[PBE+D3(BJ)] Mo2S3Se (P3m1), +3.6% uniaxial strain along [11-20], other dimensions held: energy relative to the unstrained cell = 13.95 meV/atom, uniaxial stress, positive in tension = 6.865 GPa